Computed values

At the r²SCAN level, cesium substituting for potassium in KGaH in C2/m (1 in 24) shows a lattice constant a of 8.109 Å, a lattice constant b of 4.705 Å, a lattice constant c of 7.384 Å, a mean distance from the doped site to its 4 nearest neighbours of 2.867 Å and a change in volume per atom of 1.166 %. At the HSE level, the (110) surface of IrGe in Pnma (6.0 Å film) shows a work function of 4.72 eV. At the GGA-PBEsol level, the (1 0 0) face of RbBaBr3 in Pmmn (9.8 Å film) shows an ionization energy of 5.95 eV. According to GGA-PBEsol, cadmium substituting for silicon in pyrochlore-type In2Si2O7 (1 in 8) has a net spin moment of the cell of 2 μB and a largest spin moment on one atom of 0.201 μB.